Calculated properties

| Crystal | Case | Functional | Remark | Transition-state energy for polarization switching, relative to the initial polar state [meV per formula unit] | ΔE(reversed − initial), same dopant site occupancy [meV per formula unit] | c-axis spontaneous polarization, half the polarization change on switching [μC/cm²] |
|---|---|---|---|---|---|---|
| vacancy-compensated Sc-doped Pca2₁ HfO2, Sc on 6.25% of cation sites and vacancies on 1.56% of O sites | (111) layer under equibiaxial strain of -3%, one Hf30Sc2O63 special quasi-random cell, domain-wall-free switching with interchange of spacer and polar sublayers | LDA | not checked against measurements | 51.8 | 19.8 | 59.2 |